- SiO₂(101) (α-cristobalite, 4.9 single silanols/nm²), band of the O-H stretch of weakly hydrogen-bonded OH bonded to Si (the higher in wavenumber of 2 such; 2 modes per cell) at the reacting site before the step O-H* + HfCp2Me2 → O-Hf(C5H5)2Me* + CH4, cell area 1.6 nm²: r2SCAN+rVV10 mean bond distance of the stretching bonds 0.964 Å, bond-parallel Cartesian force constant k∥ between the two bonded atoms 48.9 eV/Å², hydrogen-to-oxygen distance in the hydrogen bond 2.55 Å